{"formula": "MgCdPd3Si", "sg": "R3m", "xc": "DFT (PBEsol)", "remark": "doubtful: the cell and its end members may not have kept one structure", "energy of mixing from Mg2Pd3Si and Cd2Pd3Si in the R-3m structure [meV/atom]": -13.10}